Relaxed structures from a DFT study of interstitial H at the Te core of the 30° Shockley partial in ZnTe (F-43m)

They can include metastable forms and reference structures, such as a clean host or a free molecule. Learned potentials proposed many of the starting structures, and made any amorphous part.

The defect in the dipole's cell (HTe288Zn288, charge -1), relaxed in r2SCAN:
577
Lattice="23.1802 -21.2111 1.0321 21.8721 21.2111 -1.1864 0 0 17.2967" pbc="T T T"
Te 11.873 10.113 -0.564
Zn 14.381 10.979 -0.455
Zn 29.392 11.082 -0.528
Te 29.395 13.7 -0.492
Te 16.926 6.584 -0.387
Zn 26.927 7.537 -0.41
Te 19.408 10.126 -0.382
Te 26.91 10.168 -0.431
Zn 21.902 11.019 -0.377
Te 14.411 13.656 -0.445
Te 21.921 13.667 -0.355
Zn 16.924 14.528 -0.369
Zn 24.421 14.57 -0.386
Zn 24.527 3.987 -0.255
Te 24.456 6.626 -0.346
Zn 19.417 7.469 -0.349
Te 24.462 17.211 -0.314
Zn 19.503 18.088 -0.269
Te 22.069 3.081 -0.221
Te 27.247 -0.448 -0.05
Zn 22.248 0.44 -0.058
Zn 29.675 0.512 -0.067
Te 19.792 -0.457 -0.033
Zn 14.743 0.339 0.007
Te 24.946 -3.973 0.122
Zn 19.912 -3.098 0.116
Te 17.445 -3.995 0.181
Zn 27.435 -3.101 0.153
Te 30.056 -7.487 0.288
Te 32.582 -3.912 0.281
Te 15.021 -7.528 0.36
Zn 32.567 -6.612 0.374
Zn 12.483 -3.082 0.363
Zn 10.021 -6.617 0.586
Te 10.004 -4.015 0.642
Zn 35.121 -3.141 0.648
Te 40.162 -4.021 0.739
Zn 5.097 -3.085 0.807
Te 42.815 -0.464 0.897
Te 5.181 -0.439 0.927
Te 35.36 -0.449 0.941
Zn 40.359 0.449 0.952
Zn 2.737 0.458 1.023
Te 40.547 3.093 1.173
Zn 5.523 3.971 1.265
Zn 35.691 4.103 1.327
Te 35.678 6.71 1.401
Zn 33.171 0.737 1.543
Te 10.688 2.975 1.544
Zn 8.112 7.459 1.469
Te 33.181 3.295 1.596
Zn 30.655 7.597 1.609
Te 30.654 10.212 1.619
Zn 13.174 3.892 1.741
Te 13.146 6.571 1.675
Te 28.195 6.658 1.748
Te 15.645 10.115 1.722
Zn 25.652 11.049 1.739
Zn 28.158 14.593 1.686
Zn 28.232 4.03 1.827
Te 20.699 6.608 1.825
Zn 15.645 7.445 1.761
Zn 23.181 7.501 1.813
Te 23.163 10.145 1.784
Zn 18.145 10.995 1.776
Te 18.172 13.655 1.794
Te 25.662 13.685 1.765
Zn 20.677 14.546 1.813
Te 18.291 3.069 1.898
Te 25.793 3.092 1.916
Zn 20.765 3.959 1.916
Te 20.728 17.197 1.884
Zn 23.239 18.107 1.861
Zn 11.178 0.307 1.981
Te 23.524 -0.452 2.117
Te 30.972 -0.435 2.123
Zn 18.507 0.428 2.108
Zn 25.979 0.455 2.094
Te 16.063 -0.478 2.172
Te 26.152 -18.103 2.274
Zn 21.183 -17.211 2.303
Te 21.19 -3.982 2.284
Te 28.736 -3.962 2.342
Zn 16.177 -3.109 2.341
Zn 23.668 -3.097 2.271
Te 21.252 -14.566 2.384
Te 28.753 -14.575 2.396
Zn 23.762 -13.68 2.366
Te 23.778 -11.027 2.393
Zn 26.284 -10.154 2.413
Zn 18.794 -10.148 2.428
Te 18.767 -7.515 2.408
Te 26.273 -7.494 2.382
Zn 21.251 -6.624 2.364
Zn 28.776 -6.632 2.434
Zn 31.243 -3.115 2.391
Zn 16.314 -13.653 2.471
Te 31.3 -11.067 2.501
Te 16.299 -11.032 2.508
Zn 13.763 -6.644 2.531
Te 13.726 -4.031 2.493
Zn 33.808 -10.199 2.612
Te 33.821 -7.508 2.561
Zn 11.283 -10.134 2.676
Te 11.272 -7.521 2.721
Zn 36.342 -6.678 2.744
Te 36.393 -3.999 2.812
Te 6.308 -3.993 2.947
Zn 8.814 -3.091 2.851
Zn 38.93 -3.134 2.906
Te 8.86 -0.469 3.074
Te 39.09 -0.468 3.1
Zn 6.438 0.485 3.085
Zn 36.665 0.507 3.126
Zn 44.071 0.451 3.072
Te 1.474 -0.45 3.17
Te 6.769 3.114 3.435
Zn 39.356 4.013 3.351
Te 36.847 3.127 3.462
Zn 9.367 3.922 3.617
Zn 34.429 7.586 3.585
Te 9.348 6.597 3.658
Zn 31.888 4.138 3.779
Te 31.926 6.739 3.755
Zn 11.874 7.431 3.825
Te 11.878 10.122 3.763
Zn 29.391 11.083 3.796
Te 29.394 13.702 3.834
Te 16.928 6.591 3.943
Zn 26.925 7.536 3.914
Te 19.408 10.128 3.944
Te 26.909 10.168 3.893
Zn 14.386 10.983 3.879
Zn 21.902 11.02 3.948
Te 14.414 13.658 3.881
Zn 24.42 14.572 3.938
Te 14.505 3.047 3.954
Te 29.493 3.13 3.995
Zn 16.989 3.934 4.041
Te 24.453 6.625 3.978
Zn 19.418 7.473 3.98
Te 21.921 13.668 3.969
Zn 16.926 14.528 3.958
Te 24.46 17.212 4.007
Te 22.054 3.081 4.093
Zn 24.516 3.985 4.065
Zn 19.506 18.088 4.058
Te 12.354 -0.493 4.312
Te 19.799 -0.459 4.275
Te 27.247 -0.447 4.28
Zn 14.792 0.418 4.318
Zn 22.252 0.441 4.259
Zn 29.675 0.512 4.261
Zn 24.92 -17.214 4.44
Zn 19.917 -3.099 4.436
Te 22.398 -18.111 4.454
Te 24.997 -14.561 4.523
Te 22.509 -7.501 4.533
Zn 25.003 -6.626 4.536
Te 17.457 -4.011 4.491
Te 24.946 -3.973 4.452
Zn 27.435 -3.1 4.48
Te 17.525 -14.564 4.621
Zn 20.028 -13.674 4.556
Zn 27.521 -13.693 4.56
Te 20.032 -11.032 4.588
Te 27.538 -11.027 4.579
Zn 22.531 -10.148 4.557
Te 30.057 -7.491 4.609
Zn 17.507 -6.639 4.571
Te 32.582 -3.912 4.604
Zn 12.463 -3.102 4.646
Zn 15.046 -10.157 4.681
Zn 30.056 -10.172 4.652
Te 15.027 -7.54 4.672
Zn 32.566 -6.612 4.699
Te 12.542 -11.011 4.818
Zn 10.026 -6.634 4.909
Te 10.007 -4.026 4.985
Zn 35.122 -3.141 4.971
Te 40.164 -4.02 5.065
Zn 5.096 -3.084 5.13
Te 42.817 -0.464 5.225
Te 5.185 -0.439 5.238
Te 35.361 -0.449 5.264
Zn 40.361 0.449 5.279
Zn 2.741 0.459 5.34
Zn 10.036 0.32 5.403
Te 40.549 3.093 5.498
Zn 5.515 3.976 5.604
Zn 35.693 4.104 5.652
Te 35.679 6.711 5.725
Te 10.561 2.986 5.792
Zn 8.114 7.474 5.825
Zn 33.172 0.738 5.864
Te 33.183 3.295 5.922
Zn 30.653 7.596 5.933
Te 30.651 10.21 5.942
Te 13.112 6.528 6.012
Te 15.635 10.095 6.049
Zn 28.147 14.589 6.013
Zn 13.112 3.825 6.061
Zn 28.225 4.028 6.149
Te 28.193 6.656 6.072
Zn 15.614 7.412 6.095
Zn 23.178 7.499 6.138
Te 23.161 10.142 6.108
Zn 18.134 10.985 6.104
Zn 25.648 11.044 6.063
Te 18.17 13.649 6.12
Te 25.654 13.679 6.089
Zn 20.675 14.543 6.138
Te 18.291 3.069 6.228
Te 25.785 3.092 6.237
Zn 20.763 3.959 6.238
Te 20.696 6.607 6.151
Te 20.733 17.196 6.209
Zn 23.246 18.107 6.188
Te 16.1 -0.507 6.441
Te 23.509 -0.449 6.446
Te 30.975 -0.435 6.449
Zn 18.524 0.428 6.414
Zn 25.967 0.454 6.421
Te 26.147 -18.102 6.593
Zn 21.186 -17.212 6.629
Te 21.182 -3.976 6.613
Zn 16.171 -3.134 6.637
Zn 23.661 -3.094 6.598
Te 21.254 -14.567 6.708
Te 28.757 -14.57 6.723
Zn 23.764 -13.681 6.691
Te 23.78 -11.029 6.718
Zn 26.287 -10.156 6.738
Te 18.759 -7.504 6.741
Te 26.275 -7.496 6.706
Zn 21.245 -6.619 6.691
Te 28.737 -3.963 6.667
Zn 31.245 -3.116 6.716
Zn 16.314 -13.648 6.798
Te 31.299 -11.054 6.83
Te 16.297 -11.026 6.835
Zn 18.79 -10.138 6.757
Zn 13.765 -6.65 6.832
Zn 28.778 -6.634 6.756
Te 13.72 -4.047 6.789
Zn 33.812 -10.195 6.945
Te 33.822 -7.504 6.885
Zn 11.281 -10.133 7
Te 11.27 -7.521 7.049
Zn 36.342 -6.674 7.068
Te 36.393 -3.996 7.136
Zn 38.93 -3.132 7.23
Zn 8.775 -3.048 7.161
Te 6.29 -4.003 7.272
Te 39.089 -0.466 7.424
Zn 6.48 0.399 7.413
Zn 44.084 0.45 7.397
Zn 36.663 0.508 7.45
Te 8.874 -0.497 7.543
Te 1.49 -0.449 7.497
Zn 39.357 4.014 7.675
Te 6.729 3.071 7.755
Te 36.848 3.128 7.787
Zn 9.303 3.87 7.944
Zn 34.429 7.587 7.909
Te 9.36 6.573 7.98
Zn 31.886 4.138 8.102
Te 31.925 6.739 8.079
Te 11.877 10.113 8.084
Zn 29.388 11.079 8.12
Te 14.498 2.969 8.219
Zn 11.904 7.411 8.217
Zn 26.923 7.533 8.239
Te 26.906 10.165 8.217
Zn 14.377 10.984 8.202
Te 14.413 13.66 8.202
Te 29.389 13.695 8.156
Te 29.491 3.129 8.317
Te 16.909 6.585 8.276
Te 24.451 6.623 8.302
Zn 19.398 7.464 8.303
Te 19.405 10.123 8.268
Zn 21.899 11.017 8.272
Te 21.921 13.666 8.294
Zn 16.924 14.53 8.281
Zn 24.42 14.572 8.264
Te 24.466 17.212 8.336
Te 12.334 -0.642 8.399
Te 22.05 3.081 8.416
Zn 16.946 3.925 8.362
Zn 24.513 3.983 8.389
Zn 19.505 18.089 8.38
Te 19.765 -0.45 8.614
Te 27.246 -0.45 8.602
Zn 14.72 0.293 8.555
Zn 22.226 0.44 8.59
Zn 29.673 0.511 8.583
Te 22.402 -18.112 8.779
Zn 24.926 -17.217 8.767
Te 24.998 -14.563 8.848
Te 17.429 -3.981 8.828
Te 24.945 -3.974 8.775
Zn 19.897 -3.09 8.761
Zn 27.435 -3.103 8.804
Te 17.526 -14.563 8.945
Zn 20.029 -13.673 8.88
Zn 27.521 -13.694 8.886
Te 20.033 -11.032 8.911
Te 27.54 -11.028 8.905
Zn 22.532 -10.149 8.881
Te 22.509 -7.501 8.856
Te 30.058 -7.486 8.936
Zn 17.492 -6.613 8.904
Zn 25.004 -6.628 8.86
Te 32.583 -3.91 8.929
Zn 30.056 -10.165 8.981
Zn 15.043 -10.142 9.007
Te 15.015 -7.523 8.999
Zn 32.568 -6.61 9.024
Zn 12.472 -3.131 8.995
Te 12.542 -11.01 9.141
Zn 10.014 -6.62 9.236
Te 9.99 -4.026 9.302
Zn 35.122 -3.14 9.296
Te 40.164 -4.019 9.387
Zn 5.101 -3.075 9.462
Te 42.817 -0.463 9.546
Te 5.193 -0.435 9.593
Te 35.361 -0.448 9.589
Zn 40.361 0.451 9.601
Zn 2.75 0.455 9.678
Te 40.55 3.094 9.822
Zn 5.52 3.963 9.928
Zn 35.691 4.104 9.976
Te 35.678 6.712 10.049
Te 10.493 3.004 10.125
Zn 8.112 7.465 10.121
Zn 33.171 0.738 10.186
Te 33.182 3.295 10.245
Te 13.139 6.419 10.314
Zn 30.653 7.595 10.257
Te 30.651 10.208 10.266
Zn 28.161 14.606 10.333
Te 28.193 6.655 10.395
Zn 15.536 7.435 10.401
Te 15.642 10.113 10.369
Te 23.164 10.146 10.432
Zn 18.137 10.993 10.424
Zn 25.651 11.052 10.386
Te 18.172 13.656 10.442
Te 25.665 13.688 10.413
Zn 13.124 3.014 10.46
Te 18.281 3.072 10.548
Zn 28.225 4.027 10.473
Te 20.695 6.608 10.472
Zn 23.177 7.501 10.46
Zn 20.676 14.547 10.461
Te 20.73 17.198 10.533
Zn 23.241 18.107 10.51
Te 25.785 3.091 10.56
Zn 20.754 3.958 10.559
Zn 11.767 0.392 10.678
Zn 25.967 0.454 10.742
Te 15.999 -0.452 10.814
Te 23.509 -0.45 10.764
Te 30.973 -0.435 10.773
Zn 18.452 0.424 10.754
H 13.146 1.367 10.754
Te 26.147 -18.104 10.925
Te 21.178 -3.976 10.931
Zn 23.657 -3.096 10.919
Zn 21.188 -17.212 10.953
Te 21.255 -14.567 11.033
Te 28.755 -14.579 11.047
Zn 23.767 -13.682 11.016
Te 23.781 -11.029 11.042
Te 26.275 -7.497 11.031
Zn 21.244 -6.618 11.012
Te 28.737 -3.965 10.992
Zn 16.157 -3.076 10.989
Zn 31.244 -3.116 11.041
Zn 16.313 -13.647 11.12
Zn 26.289 -10.158 11.063
Zn 18.789 -10.138 11.077
Te 18.757 -7.504 11.059
Zn 28.779 -6.636 11.085
Te 13.721 -4.043 11.139
Te 31.301 -11.059 11.151
Te 16.295 -11.024 11.157
Te 33.823 -7.505 11.209
Zn 13.761 -6.65 11.177
Zn 33.816 -10.197 11.259
Zn 11.281 -10.137 11.324
Te 11.269 -7.527 11.368
Zn 36.343 -6.675 11.391
Te 36.393 -3.997 11.461
Zn 8.822 -3.01 11.514
Te 6.325 -3.982 11.596
Zn 38.931 -3.132 11.554
Te 8.964 -0.407 11.598
Te 39.09 -0.466 11.747
Zn 44.074 0.451 11.721
Te 1.476 -0.45 11.821
Zn 6.528 0.441 11.757
Zn 36.664 0.508 11.774
Zn 39.356 4.015 11.998
Te 6.754 3.101 12.098
Te 36.848 3.128 12.11
Zn 9.341 3.954 12.246
Zn 34.429 7.587 12.234
Te 9.354 6.621 12.311
Zn 31.885 4.138 12.426
Te 31.925 6.739 12.403
Zn 11.912 7.417 12.376
Te 11.881 10.118 12.407
Zn 29.389 11.079 12.443
Te 26.907 10.166 12.54
Zn 14.381 10.987 12.516
Te 14.414 13.663 12.529
Te 29.389 13.697 12.48
Te 29.491 3.129 12.641
Te 16.928 6.618 12.574
Te 24.452 6.624 12.624
Zn 19.414 7.485 12.625
Zn 26.923 7.534 12.561
Te 19.412 10.137 12.591
Zn 21.905 11.025 12.596
Te 21.923 13.672 12.617
Zn 16.926 14.531 12.605
Zn 24.422 14.574 12.585
Te 14.603 3.067 12.732
Te 22.051 3.083 12.738
Zn 17.054 3.975 12.719
Zn 24.514 3.984 12.711
Te 24.463 17.213 12.656
Zn 19.506 18.089 12.705
Te 19.772 -0.454 12.92
Te 27.244 -0.448 12.925
Zn 22.229 0.442 12.905
Zn 29.672 0.511 12.907
Zn 14.802 0.448 13.039
Te 22.401 -18.111 13.105
Zn 24.926 -17.218 13.094
Te 17.437 -3.989 13.144
Te 24.943 -3.973 13.097
Zn 19.903 -3.093 13.085
Zn 27.433 -3.101 13.127
Te 12.393 -0.572 13.106
Te 25.001 -14.564 13.174
Zn 20.028 -13.673 13.203
Zn 27.527 -13.7 13.21
Te 20.031 -11.031 13.233
Te 27.542 -11.033 13.231
Zn 22.531 -10.148 13.203
Te 22.507 -7.5 13.178
Zn 17.495 -6.62 13.222
Zn 25.002 -6.626 13.182
Te 17.524 -14.562 13.268
Zn 30.061 -10.181 13.307
Zn 15.044 -10.149 13.333
Te 15.019 -7.531 13.329
Te 30.06 -7.497 13.262
Zn 32.567 -6.614 13.347
Te 32.582 -3.913 13.253
Zn 12.475 -3.163 13.319
Te 12.541 -11.01 13.468
Zn 10.018 -6.639 13.551
Te 10.001 -4.035 13.625
Zn 35.122 -3.142 13.619
Te 40.164 -4.018 13.713
Zn 5.101 -3.085 13.772
Te 42.815 -0.463 13.872
Te 5.191 -0.443 13.883
Te 35.36 -0.449 13.912
Zn 40.359 0.45 13.926
Zn 9.988 0.293 13.955
Zn 2.749 0.459 13.987
Te 40.549 3.093 14.145
Zn 5.526 3.965 14.258
Zn 35.691 4.104 14.3
Te 10.587 2.966 14.405
Te 35.679 6.711 14.373
Zn 33.171 0.738 14.511
Zn 8.122 7.452 14.477
Te 33.182 3.295 14.569
Te 13.116 6.536 14.637
Zn 30.653 7.596 14.581
Te 30.652 10.211 14.59
Zn 13.122 3.838 14.746
Te 28.193 6.657 14.719
Zn 15.619 7.416 14.727
Te 15.636 10.1 14.692
Zn 18.135 10.988 14.748
Zn 25.651 11.046 14.711
Te 25.656 13.68 14.737
Zn 28.15 14.588 14.66
Zn 28.226 4.028 14.797
Te 20.703 6.611 14.795
Zn 23.183 7.503 14.785
Te 23.164 10.146 14.756
Te 18.17 13.651 14.767
Zn 20.676 14.545 14.785
Zn 23.245 18.107 14.833
Te 18.33 3.07 14.895
Te 25.785 3.093 14.884
Zn 20.793 3.964 14.9
Te 20.732 17.197 14.857
Te 23.508 -0.449 15.085
Te 30.974 -0.435 15.095
Zn 18.526 0.425 15.081
Zn 25.966 0.455 15.065
Zn 23.66 -3.094 15.243
Te 16.093 -0.487 15.167
Te 26.152 -18.104 15.253
Zn 21.186 -17.212 15.276
Zn 23.764 -13.682 15.337
Zn 21.245 -6.619 15.336
Te 21.181 -3.977 15.255
Te 28.737 -3.964 15.313
Zn 16.172 -3.118 15.31
Te 21.253 -14.568 15.355
Te 28.759 -14.579 15.38
Zn 16.313 -13.648 15.445
Te 23.78 -11.029 15.364
Zn 26.287 -10.156 15.383
Zn 18.79 -10.138 15.401
Te 18.758 -7.503 15.383
Te 26.274 -7.496 15.352
Zn 28.778 -6.634 15.404
Zn 31.244 -3.116 15.364
Te 31.301 -11.07 15.49
Te 16.296 -11.025 15.483
Te 33.822 -7.508 15.534
Zn 13.765 -6.65 15.502
Te 13.725 -4.045 15.476
Zn 33.811 -10.201 15.578
Zn 11.281 -10.131 15.649
Te 11.269 -7.519 15.696
Zn 36.341 -6.675 15.715
Te 36.392 -3.997 15.785
Zn 8.779 -3.049 15.793
Te 6.294 -4.004 15.918
Zn 38.929 -3.133 15.878
Zn 6.484 0.389 16.05
Zn 44.08 0.45 16.044
Te 8.886 -0.494 16.149
Te 39.087 -0.467 16.072
Te 1.486 -0.45 16.14
Zn 36.662 0.507 16.098
Zn 39.355 4.012 16.322
Te 6.762 3.056 16.418
Te 36.846 3.127 16.434
Zn 9.366 3.774 16.589
Te 9.361 6.506 16.646
Zn 34.429 7.587 16.558
Te 31.925 6.74 16.727
Zn 31.886 4.139 16.75
Zn 11.862 7.422 16.775
Te 14.496 3.006 16.945
Te 29.492 3.13 16.965
Zn 16.967 3.923 17.004
Te 12.347 -0.558 17.161
Te 22.399 -18.111 17.429
Zn 24.921 -17.217 17.415
Te 24.995 -14.562 17.497
Zn 20.028 -13.675 17.526
Zn 27.517 -13.691 17.53
Zn 22.532 -10.149 17.526
Te 22.51 -7.502 17.5
Zn 25.004 -6.627 17.504
Te 17.525 -14.565 17.591
Te 20.033 -11.034 17.555
Te 27.537 -11.026 17.553
Zn 30.054 -10.165 17.627
Zn 17.5 -6.625 17.552
Zn 15.045 -10.147 17.659
Te 12.542 -11.009 17.79
